antipolar Pbca phase of HfO2, epitaxially strained to the (111) plane of the polar phase at +1% biaxial strain, in its own lowest-energy orientation
functional: r2SCAN+rVV10
mean Bader net atomic charge on hafnium: 2.73 e
mean Bader net atomic charge on oxygen: -1.37 e